First-principles data

compound, case, theory, remark, result
the reaction HCOOH* → HCO* + OH* on Mo(110) precovered with 2.7 CH2CHCH2 per nm², 1.12 nm² cell, harmonic transition-state theory on optB88-vdW//rev-vdW-DF2, the same calculation in rev-vdW-DF2 missed its lab check on clean surfaces' barriers; any barrier to entering the layer is left out, "log10(sr) at 300 °C, with sr the reactive sticking coefficient without blocking by the layer 0.0"
Rh(hfac)(CO)2* → Rh(CF3C(O)CC(CF3)O)(CO)2* + H* step on a rhodium(111) surface precovered with 23.5 boron atoms per nm², "1.57 nm² cell, hfac: hexafluoroacetylacetonate", harmonic transition-state theory on optB88-vdW//rev-vdW-DF2, "the same calculation in rev-vdW-DF2 missed its lab check on clean surfaces' barriers; the layer has a lower arrangement that the search missed; the barrier may be too high, as the path starts above the reactants' lowest state; the surface itself rearranges; the layer rearranges into a higher form than its reference, and a lower one may exist; the search may have missed a lower arrangement of the layer; only an estimate, as no saddle converged; may be too fast, as any rise to the separated fragments isn't counted", log10 of the reactive sticking coefficient at 300 °C 0.0
SiH3Cl* → SiH3* + Cl* step on TaSi2(10-12) with Si termination and 9.2 Cl per nm² preadsorbed, A = 1.53 nm², harmonic transition-state theory on RPBE//rev-vdW-DF2, "the layer has a lower arrangement that the search missed; the barrier may be too high, as the path starts above the reactants' lowest state; the surface itself rearranges; counts from the reactant's rearranged layer; the top may be too high, as its layer is in a higher form than the reactant's; may include a further rebuilding of the surface; the layer is metastable", "log10(sr) at 300 °C, with sr the reactive sticking coefficient without blocking by the layer -41.4"
the reaction Si3H8* → SiH3SiH2* + SiH3* on Si-terminated tetragonal WSi2(112) precovered with 6.4 Br per nm², 1.24 nm² cell, harmonic transition-state theory on rev-vdW-DF2, "this method missed its lab check on clean surfaces' barriers; the layer has a lower arrangement that the search missed; the surface itself rearranges; the layer rearranges into a higher form than its reference, and a lower one may exist; DFT didn't follow the whole path", "log10(sr) at 300 °C, with sr the reactive sticking coefficient without blocking by the layer -17.1"
reaction RuCp2* → Ru(cyclo[CCHCHCHCH])(Cp)* + H* on Ru(10-15) precovered with 8.9 CO per nm², A = 1.69 nm², harmonic transition-state theory on optB88-vdW//rev-vdW-DF2, "the same calculation in rev-vdW-DF2 missed its lab check on clean surfaces' barriers; any barrier to entering the layer is left out; may be too fast, as any rise to the separated fragments isn't counted", "log10(sr) at 300 °C, with sr the reactive sticking coefficient without blocking by the layer -0.1"
dissociation of adsorbed Ir(CH2CHCH2)(CO)3 into adsorbed Ir(CH2CCH2)(CO)3 and H on H-precovered Ir(211) (5.5 H atoms per nm²), A = 1.82 nm², harmonic transition-state theory on optB88-vdW//rev-vdW-DF2, "the same calculation in rev-vdW-DF2 missed its lab check on clean surfaces' barriers; may be too fast, as any rise to the separated fragments isn't counted", "log10(sr) at 300 °C, with sr the reactive sticking coefficient without blocking by the layer 0.0"
H elimination from adsorbed Si3H8 to adsorbed SiH3SiH2SiH2 on Si-terminated PtSi(011) (lattice axes b < a < c) carrying 5.1 F/nm², A = 1.58 nm², harmonic transition-state theory on RPBE//rev-vdW-DF2, any barrier to entering the layer is left out, "log10(sr) at 300 °C, with sr the reactive sticking coefficient without blocking by the layer -16.5"
reaction Ni(tmeda)Cl2* → NiCl2* + tmeda* on Al/Ni-terminated NiAl(110) precovered with 5.5 C2H5 per nm², "1.64 nm² cell, tmeda: tetramethylethylenediamine", harmonic transition-state theory on r²SCAN+rVV10//rev-vdW-DF2, "the same calculation in rev-vdW-DF2 missed its lab check on clean surfaces' barriers; the layer has a lower arrangement that the search missed; the search may have missed a lower arrangement of the layer; any barrier to entering the layer is left out; DFT didn't follow the whole path; may be too fast, as any rise to the separated fragments isn't counted; may be bound too weakly, as this method favours another spin", "log10(sr) at 300 °C, with sr the reactive sticking coefficient without blocking by the layer -4.1"